First-principles data

the gas-phase silylation SiH(N(CH3)2)3 + SiH4 → CH3N(CH3)SiH(SiH3)N(CH3)CH3 + HN(CH3)2 was studied in PBE0-D3(BJ)//ωB97X-D3(BJ) (remark: not checked against measurements), where its reaction enthalpy at 298 K equals 68.7 kJ/mol. the gas-phase reaction TiCpCl3 → TiCpCl2 + Cl was studied in optB88-vdW//PBE0-D3(BJ) (remark: not checked against measurements), where its reaction enthalpy at 298 K equals 384.3 kJ/mol. Within PBE0-D3(BJ), the gas-phase reaction NbBr5 + NH3 → NbBr4(NH2) + HBr (remark: not checked against measurements) is found to have a reaction enthalpy at 298 K of 29.6 kJ/mol and a reaction entropy at 298 K and 1 bar of 4 J/(mol K). the gas-phase reaction OCHNCO → HCO + NCO was studied in PBE0-D3(BJ) (remark: not checked against measurements), where its reaction enthalpy at 298 K equals 397.1 kJ/mol and its reaction entropy at 298 K and 1 bar equals 162 J/(mol K). Within r²SCAN-D4//PBE0-D3(BJ), the gas-phase reaction RhH(CO)4 → RhH(CO)3 + CO (remark: not checked against measurements) is found to have a reaction enthalpy at 298 K of 99.5 kJ/mol. Within CCSD(T)//PBE0-D3(BJ), the gas-phase reaction Pt(MeCp)Me3 + NH3 → Pt(MeCp)Me2(NH2) + CH4 (remark: not checked against measurements) is found to have a reaction enthalpy at 298 K of 21.8 kJ/mol. the gas-phase reaction Hf(OtBu)4 + NH3 → Hf(NH2)(OtBu)3 + tBuOH was studied in r²SCAN-D4//PBE0-D3(BJ) (remark: not checked against measurements), where its reaction enthalpy at 298 K equals 77.6 kJ/mol. the gas-phase reaction MoOF4 + Si(OH)2(OSiH3)2 → MoO(OSi(OH)(OSiH3)2)F3 + HF (second reactant: a molecular model of a geminal silanol; surface modeled: silica) was studied in ωB97M-V//ωB97X-D3(BJ) (remark: not checked against measurements; the new group bends back onto the metal, which a surface may not allow), where its reaction enthalpy at 298 K equals -11.1 kJ/mol, its Gibbs energy of reaction at 100 °C and 1 bar equals 7.9 kJ/mol, its Gibbs energy of reaction at 200 °C and 1 bar equals 13.2 kJ/mol, its Gibbs energy of reaction at 300 °C and 1 bar equals 18.5 kJ/mol and its Gibbs energy of reaction at 400 °C and 1 bar equals 23.7 kJ/mol. Within optB88-vdW//PBE0-D3(BJ), the gas-phase reaction Al(C2H5)2Cl → Al(C2H5) + CH3CH2Cl (remark: not checked against measurements) is found to have a reaction enthalpy at 298 K of 308.8 kJ/mol. the gas-phase reaction TeH(NiPr2) → Te + HNiPr2 was studied in CCSD(T)//PBE0-D3(BJ) (remark: not checked against measurements; spin-orbit coupling is treated only roughly), where its reaction enthalpy at 298 K equals 45.6 kJ/mol. Within ωB97M-V//PBE0-D3(BJ), the gas-phase reaction Nb(NEt2)5 → NbH(NEt2)4 + EtN=CHMe (remark: not checked against measurements) is found to have a reaction enthalpy at 298 K of 108.5 kJ/mol, a Gibbs energy of reaction at 298 K and 1 bar of 39 kJ/mol, a Gibbs energy of reaction at 500 K and 1 bar of -8 kJ/mol and a Gibbs energy of reaction at 700 K and 1 bar of -54 kJ/mol. Within r²SCAN+rVV10//PBE0-D3(BJ), the gas-phase reaction CH3CH2I → C2H4 + HI (remark: not checked against measurements) is found to have a reaction enthalpy at 298 K of 100.4 kJ/mol. the gas-phase reaction Rh(acac)(cod) + H2 → RhH(cod) + Hacac (acac: acetylacetonato, cod: 1,5-cyclooctadiene) was studied in PBE0-D3(BJ) (remark: not checked against measurements), where its reaction enthalpy at 298 K equals 165.3 kJ/mol and its reaction entropy at 298 K and 1 bar equals 91 J/(mol K). Within optB88-vdW//PBE0-D3(BJ), the gas-phase reaction SiCl3OC(CH3)(CHC(CH3)(O)) → SiCl3OC(CH3)(CHCO) + CH3 (remark: not checked against measurements) is found to have a reaction enthalpy at 298 K of 358.7 kJ/mol. Within r²SCAN+rVV10//PBE0-D3(BJ), the gas-phase reaction cyclo[C(CH2CH3)CH2CH2CH2CH] → cyclo[C(CH2CH3)CHCH2CHCH] + H2 (remark: not checked against measurements) is found to have a reaction enthalpy at 298 K of 101.4 kJ/mol. Within ωB97M-V//ωB97X-D3(BJ), the gas-phase oxidative addition Ru(chd)(CO)2 + SiH4 → RuH(SiH3)(chd)(CO)2 (chd: 1,3-cyclohexadiene) (remark: this method missed its lab check on transition metals' reaction enthalpies; the bond is only partly broken in the product) is found to have a reaction enthalpy at 298 K of -110.9 kJ/mol, a Gibbs energy of reaction at 100 °C and 1 bar of -53.3 kJ/mol, a Gibbs energy of reaction at 200 °C and 1 bar of -37.8 kJ/mol, a Gibbs energy of reaction at 300 °C and 1 bar of -22.5 kJ/mol and a Gibbs energy of reaction at 400 °C and 1 bar of -7.3 kJ/mol. Within ωB97M(2)//PBE0-D3(BJ), the gas-phase reaction BCl2(NiPr2) → BCl2(NHiPr) + propene (remark: not checked against measurements) is found to have a reaction enthalpy at 298 K of 59.3 kJ/mol. Within ωB97M-V//PBE0-D3(BJ), the gas-phase reaction Sn(tBu)(NMe2)3 + H2O → Sn(tBu)(NMe2)2(OH) + HNMe2 (remark: not checked against measurements) is found to have a reaction enthalpy at 298 K of -31.1 kJ/mol, a Gibbs energy of reaction at 298 K and 1 bar of -42 kJ/mol, a Gibbs energy of reaction at 500 K and 1 bar of -50 kJ/mol and a Gibbs energy of reaction at 700 K and 1 bar of -58 kJ/mol. the gas-phase ligand exchange TaF5 + AlH(CH3)2 → TaHF4 + Al(CH3)2F was studied in CCSD(T)//ωB97X-D3(BJ) (remark: not checked against measurements), where its reaction enthalpy at 298 K equals -26.4 kJ/mol. Within r²SCAN-D4//PBE0-D3(BJ), the gas-phase reaction SbH2F → SbH + HF (remark: not checked against measurements) is found to have a reaction enthalpy at 298 K of 122.7 kJ/mol. Within ωB97M-V//PBE0-D3(BJ), the gas-phase reaction Zn(C2H5)Cl → ZnCl + C2H5 (remark: not checked against measurements) is found to have a reaction enthalpy at 298 K of 289.0 kJ/mol. the gas-phase reaction Al(CH3CH2CH2CH2)(CH3)2 → Al(CH3)2 + CH3CH2CH2CH2 was studied in PBE0-D3(BJ) (remark: not checked against measurements), where its reaction enthalpy at 298 K equals 313.8 kJ/mol and its reaction entropy at 298 K and 1 bar equals 194 J/(mol K). Within PBE0-D3(BJ)//ωB97X-D3(BJ), the gas-phase addition reaction of MoO2Br2 with N2H4 giving MoO(NH2NH)(OH)Br2 (remark: not checked against measurements) is found to have a reaction enthalpy at 298 K of -51.9 kJ/mol. Within ωB97M-V//ωB97X-D3(BJ), the gas-phase reaction HfCpCl3 + SiH(OSiH3)3 → Hf(Si(OSiH3)3)CpCl2 + HCl (second reactant: a molecular model of a hydride; surface modeled: silica) (remark: not checked against measurements) is found to have a reaction enthalpy at 298 K of 191.6 kJ/mol, a Gibbs energy of reaction at 100 °C and 1 bar of 206.4 kJ/mol, a Gibbs energy of reaction at 200 °C and 1 bar of 211.2 kJ/mol, a Gibbs energy of reaction at 300 °C and 1 bar of 216.1 kJ/mol and a Gibbs energy of reaction at 400 °C and 1 bar of 221.0 kJ/mol.